crystal & space group & system & functional & remark & isotropic ³¹P hyperfine coupling a [MHz] & axial ³¹P hyperfine coupling b (A∥ = a + 2b) [MHz] \\
\hline
zinc-blende GaP & F$\bar{4}$3m, #216 & V$_{Ga}$–Si$_{Ga}$ center, charge +1, spin 3/2, about Cs symmetry, nucleus: P with 1 Si at 2.26 Å and 2 Ga at 2.40 Å, 3.87 Å from the atom with the most spin & DD-PBE0 on HSE06 geometries & the ground state is unsure; the isotropic part lacks core polarization & 167 & 28.8 \\
4H-SiC & - & Ti$_{Si}$–P$_{Si}$ center, 4H polytype, charge 0, spin 1/2, on the quasi-cubic site of Si and the quasi-cubic site of Si, about C1 symmetry, nucleus: P with 4 C at 1.75 to 1.83 Å, part of the defect, 3.16 Å from the atom with the most spin & HSE06 & the isotropic part lacks core polarization & 133 & 5.09 \\